Calculated properties

With optB88-vdW//rev-vdW-DF2, we obtain for MoCp(CO)2 adsorbed on Mo(110) precovered with 11.4 O per nm² (1.75 nm² cell) (remark: the same calculation in rev-vdW-DF2 missed its lab check on clean surfaces; the layer has a lower arrangement that the search missed) a formation energy w.r.t. Mo(s) + CH4(g) + H2O(g) + H2(g) of 6.52 eV and a coverage-induced change in adsorption energy from the clean surface (positive if weaker) of 1.72 eV. Calculations on adsorbed TiHNCl on N/Ti-terminated TiN(100) with r2SCAN+rVV10//rev-vdW-DF2 (remark: the same calculation in rev-vdW-DF2 missed its lab check) yield a formation energy w.r.t. Ti(s) + HCl(g) + NH3(g) + H2(g) of -3.07 eV. Calculations on incorporated water (one molecule, as H2O or two hydroxyls) in amorphous In-Ga-Zn-O with [In]:[Ga]:[Zn] = 2:1:3 (at a site beside a void where it rests at charge 0 as two hydroxyls, with O bonded to Zn at 1.92 Å, Zn at 2.01 Å, In at 2.25 Å, and O bonded to Zn at 1.92 Å, Zn at 2.06 Å, Zn at 2.20 Å, Fermi level at the conduction band minimum, against water vapour) with HSE06 (relaxed in HSE06) (remark: a learned potential made the glass; not checked against measurements, and a related check on crystals missed; without dispersion; one site in one model) yield a formation energy in charge state 0 of -0.62 eV. With HSE06 (relaxed in HSE06), we obtain for F-doped amorphous In-Ga-O (one F_O, In:Ga = 2:1) (at an O site with original bond lengths of 1.86 and 1.94 Å (Ga–O) and 2.26 Å (In–O), E_F at the CBM, relative to ½F2 and ½O2) (remark: a learned potential made the glass; not checked against measurements; one site in one model) a formation energy in charge state +1 of -0.89 eV. With HISS, we obtain for a Ga vacancy near the interface of pseudomorphic Al0.5Ga0.5N on GaN(0001) (6.0 Å into the Al0.5Ga0.5N from interface 2, the N face, (000-1), of GaN against Al0.5Ga0.5N, at a site bonded to 4 N, Fermi level at the VBM of GaN, against α-Ga) (remark: one site in one model; the defect moves or rebonds away from this site; includes a wider rearrangement of the stack; not converged with the cell's size; a hybrid's energy for a metal is a doubtful reference; not checked against measurements) a defect formation energy in charge state +4 of 5.59 eV. With r²SCAN, we obtain for a peroxide defect formed by hole self-trapping (charge state +2) in low-density a-InGaZnO4 (5.53 g/cm³) (on atoms within a few Å of an O site at the top of the valence band, originally bonded to Ga at 1.95 Å, Zn at 1.97 Å, Zn at 2.04 Å, Zn at 2.08 Å, Fermi level at the conduction band minimum, against the perfect film) (remark: a learned potential made the glass; not checked against measurements, and a related check on crystals missed; one site in one model; the holes would rather be in the valence band) a formation energy in charge state +2 of 2.73 eV. Calculations on the O2 interstitial in amorphous In-Ga oxide with a cation ratio of In:Ga = 1:5 (next to a cavity, relaxed structure at charge 0: triplet-state O2, first O not metal-bound, second O bound to Ga at 2.34 Å, E_F = E_C, O2 gas reference) with r²SCAN (remark: a learned potential made the glass; not checked against measurements, and a related check on crystals missed; without dispersion; one site in one model) yield a formation energy in charge state 0 of 0.71 eV, a formation energy in charge state -1 of -0.38 eV and a formation energy in charge state -2 of -0.91 eV. Calculations on atomic N adsorbed on Ru(0001) precovered with 3.9 CN per nm² (1.02 nm² cell) with r2SCAN+rVV10//rev-vdW-DF2 (remark: the same calculation in rev-vdW-DF2 missed its lab check on clean surfaces) yield an energy of formation from NH3(g) and H2(g) of 0.09 eV and a coverage-induced change in adsorption energy from the clean surface (positive if weaker) of 0.47 eV. With HSE06 (relaxed in HSE06), we obtain for O_i in a-In-Ga-Zn-O (In:Ga:Zn = 2:3:1) (at a site where it rests at charge 0 as a peroxide ion, with O bonded to Ga at 1.91 Å, In at 2.13 Å, and O bonded to Zn at 2.05 Å, In at 2.25 Å, In at 2.62 Å, Fermi level at the conduction band minimum, against ½O2) (remark: a learned potential made the glass; not checked against measurements, and a related check on crystals missed; one site in one model) a formation energy in charge state 0 of 1.09 eV, a formation energy in charge state -1 of 0.33 eV and a formation energy in charge state -2 of -1.07 eV. With HSE, we obtain for Cl-doped amorphous In-Zn-O (one Cl_O, In:Zn = 1:1) (E_F at CBM, vs. ½Cl2 and ½O2, original O-site coordination: 1 Zn (1.93 Å) + 3 In (2.11, 2.13, 2.62 Å)) (remark: a learned potential made the glass; not checked against measurements; one site in one model; in a larger cell the conduction band may take its electrons; includes a lasting rearrangement of the glass) a formation energy in charge state -1 of 2.95 eV. With r²SCAN, we obtain for F on O's site in amorphous In-Zn oxide (In:Zn = 5:1) (at an O site originally bonded to Zn at 1.97 Å, Zn at 2.01 Å, In at 2.16 Å, In at 2.18 Å, Fermi level at the conduction band minimum, against ½F2 and ½O2) (remark: a learned potential made the glass; not checked against measurements; one site in one model) a formation energy in charge state +1 of -1.61 eV. With r2SCAN+rVV10//rev-vdW-DF2, we obtain for incoming H atom adsorbed on Ir(111) with 5.0 P per nm² already on the surface (simulation cell of 1.61 nm² in the surface plane) (remark: the same calculation in rev-vdW-DF2 missed its lab check on clean surfaces) a H2(g)-referenced formation energy of -0.50 eV. With optB88-vdW//rev-vdW-DF2, we obtain for CH2C/Rh(111) (remark: the same calculation in rev-vdW-DF2 missed its lab check) an energy of formation from CH4(g) and H2(g) of 1.65 eV. Calculations on interstitial F in amorphous In-Ga-Zn oxide (In:Ga:Zn = 1:2:1) (mean over sites, Fermi level at the conduction band minimum, against ½F2) with HSE06 (relaxed in HSE06) (remark: a learned potential made the glass; not checked against measurements) yield a formation energy in charge state -1 of -3.25 eV. Calculations on V_O near the a-HfO2/a-InGa3Zn2O8 interface (d = 3.0 Å from interface 2 into a-HfO2, local coordination 3 × Hf, E_F = E_V (a-InGa3Zn2O8), μ ref. O2 molecule) with HISS (remark: one site in one model; not converged with the cell's size; a lower structure may be missing; not checked against measurements) yield a defect formation energy in charge state +2 of -2.57 eV. Calculations on V_O near the SiO2/Si(001) interface, model 2 (0.8 Å into the Si from interface 1, at a site bonded to 2 Si, Fermi level at the VBM of Si, against O2 molecules) with r²SCAN (remark: one site in one model; not checked against measurements) yield a defect formation energy in charge state 0 of 4.07 eV. With rev-vdW-DF2, we obtain for CH3N(CH2)CH3 adsorbed on Al-terminated γ-TiAl(110) (remark: this method missed its lab check) a ΔE_f (vs. CH4(g), NH3(g), H2(g)) of 2.16 eV. With HISS, we obtain for a peroxo defect of charge +2 arising from hole self-trapping in noncrystalline In-Zn oxide (In:Zn molar ratio 2:1) (on atoms within a few Å of an O site at the top of the valence band, originally bonded to Zn at 1.90 Å, Zn at 1.91 Å, Zn at 1.98 Å, Zn at 2.11 Å, Fermi level at the conduction band minimum, against the perfect film) (remark: a learned potential made the glass; not checked against measurements, and a related check on crystals missed; one site in one model) a formation energy in charge state +2 of 3.43 eV. Calculations on Mo((CH3)3CN) adsorbed on Si-terminated tetragonal MoSi2(112) with r2SCAN+rVV10//rev-vdW-DF2 (remark: the same calculation in rev-vdW-DF2 missed its lab check) yield a formation energy w.r.t. Mo(s) + CH4(g) + NH3(g) + H2(g) of 2.38 eV. With RPBE//rev-vdW-DF2, we obtain for Zr(CH3)2 adsorbed on Si-terminated ZrSi2(021) (axes c < a < b) (remark: the same calculation in rev-vdW-DF2 missed its lab check) a formation energy, ΔE_form, using solid Zr, CH4 gas and H2 gas as references of 0.73 eV. With HISS, we obtain for N on O's site in amorphous In-Ga-Zn oxide (In:Ga:Zn = 1:4:1) (at an O site originally bonded to Ga at 1.85 Å, Ga at 1.90 Å, Ga at 2.13 Å, Zn at 2.20 Å, Fermi level at the conduction band minimum, against ½N2 and ½O2) (remark: a learned potential made the glass; not checked against measurements, and a related check on crystals missed; one site in one model; includes a lasting rearrangement of the glass) a formation energy in charge state +1 of 5.98 eV. With rev-vdW-DF2, we obtain for WO(C2H5)Cl3/W(110) (remark: this method missed its lab check; some starts fell apart, so it may be short-lived) an energy of formation from W(s), CH4(g), HCl(g), H2O(g) and H2(g) of -3.90 eV. With HISS, we obtain for substitutional C at the Si site near the interface between SiO2 and the polar faces of 4H-SiC (3.8 Å into the 4H-SiC from interface 2, the C face, (000-1), of 4H-SiC against SiO2, at a site bonded to 4 C, Fermi level at the VBM of 4H-SiC, against graphite and Si) (remark: one site in one model; its depth differs with its charge; not checked against measurements) a defect formation energy in charge state +1 of 4.28 eV. With HISS, we obtain for the fluorine-on-oxygen substitutional defect in amorphous indium-gallium-zinc oxide (In:Ga:Zn molar ratio of 1:3:2) (O site originally coordinated by three Ga (1.86, 1.87, 2.19 Å) and one In (2.30 Å), E_F at the CBM, referenced to ½F2 and ½O2) (remark: a learned potential made the glass; not checked against measurements; one site in one model) a formation energy in charge state +1 of 0.22 eV.